DFT results

Task: estimate the PBEsol ΔSCF on r2SCAN+rVV10 geometries result for a Br atom (bonded to Si of the surface) of reacted HBr (split into Br (on Si) and H (on Ge)) on clean p(2×2)-reconstructed Si0.5Ge0.5(100) surface with asymmetric dimers (coverage 0.82 × 10¹⁴ cm⁻²) (remark: not checked against measurements; one random arrangement of the alloy; other products may be lower).
Answer: ΔBE(Br 3d5/2) vs. Br bonded to H in HBr(g) -3.35 eV

Task: estimate the r2SCAN ΔSCF on r2SCAN+rVV10 geometries result for a Br atom (in Br5Ta; bonded to Ta; accepting 2 H bonds from O; one of 5 alike) of reacted TaBr5 (turned into Br5HOTa (with OH from the slab, with no bond to the surface)) on hydroxyl-terminated α-Al2O3(0001) at a bridging OH coverage of 15.3 nm⁻² (coverage 0.73 × 10¹⁴ cm⁻²) (remark: not checked against measurements; other products may be lower).
Answer: Br 3d5/2 core-level shift vs. the mean of the 5 Br atoms bonded to Ta in gas-phase TaBr5 -2.90 eV, Br 3d5/2 CLS, initial-state component, relative to Br bonded to Ta in TaBr5(g), 5-atom mean -2.16 eV and final-state part of the Br 3d5/2 XPS binding-energy shift relative to Br bonded to Ta in isolated TaBr5, mean over 5 such atoms -0.74 eV

Q: What does r2SCAN ΔSCF on r2SCAN+rVV10 geometries give for a Br atom (bonded to Hf of the surface) of reacted HBr (split into Br (on Hf) and H (on O)) on F-terminated monoclinic HfO2(001) (7.6 bridging F/nm²) (coverage 0.95 × 10¹⁴ cm⁻²) (remark: not checked against measurements; one of several forms of this termination; the surface is metastable, as it has a lower form; other products may be lower)?
A: The ΔBE(Br 3d5/2) vs. Br bonded to H in HBr(g) is -3.46 eV, the initial-state component of the Br 3d5/2 binding energy shift with respect to Br bound to H in gaseous HBr is -1.24 eV and the screening contribution to the Br 3d5/2 binding energy shift with respect to Br bound to H in gaseous HBr is -2.22 eV.

Task: estimate the PBEsol ΔSCF on r2SCAN+rVV10 geometries result for a Br atom (bonded to 2 In of the surface) of reacted HBr (split into Br (on In) and H (on O)) on bare bixbyite In2O3(111) (coverage 0.56 per nm²) (remark: not checked against measurements; other products may be lower).
Answer: ΔBE(Br 3d5/2) vs. Br bonded to H in HBr(g) -3.30 eV